Q: What does HSE03 give for the (001) surface plane of rutile manganese difluoride in P42/mnm, No. 136 (9.9-Å-thick slab) (remark: not the ground state)?
A: The calculated band gap is 3.35 eV.
Experiment gives bulk MnF2 (rutile, P42/mnm) a band gap of 9.0 eV.

Q: What does r2SCAN give for the (111) surface plane of α-calcium difluoride (12.5-Å-thick slab) (remark: doubtful: it includes the strain energy of another functional's geometry)?
A: The surface formation energy is 0.48 J/m^2.
In the lab, it shows a surface energy of 0.45 J/m² (fluorite, single crystal, (111) face, cleavage).